CH3N(CH)CH3 adsorbed on Ru(0001)
functional: RPBE//rev-vdW-DF2
remark: the same calculation in rev-vdW-DF2 missed its lab check; some starts fell apart, so it may be short-lived
formation energy (against CH4(g), NH3(g) and H2(g)): 3.65 eV